First-principles data

According to r2SCAN+rVV10, PuNa₂GeSe₄ in P2/m, #10 has an electron effective mass at 4° from [101̄] of 15 m₀, an electron effective mass at 5° from [101] of 17 m₀ and an electron mass parallel to the b-axis of 20 m₀. According to r2SCAN, Li3CrH6 in R-3c has an effective mass of electrons in the (001) plane of 1.9 m₀ and an electron effective mass m_e* along the c direction of 2.0 m₀. According to r2SCAN, GaRhNiLaAs in P4/nmm, #129 has a La 5d contribution to N(E_F) in states per eV per La atom of 0.78, a La 4f contribution to N(E_F) in states per eV per La atom of 0.11, a Ni 3d contribution to N(E_F) in states per eV per Ni atom of 1.15, a Rh 4d contribution to N(E_F) in states per eV per Rh atom of 0.60, a Ga 4s contribution to N(E_F) in states per eV per Ga atom of 0.062 and a Ga 4p contribution to N(E_F) in states per eV per Ga atom of 0.57. At the r2SCAN level, Y2Pt3AuSn4 in P-4m2 shows a ρλ along the worst axis of 15.9 ×10⁻¹⁶ Ω m².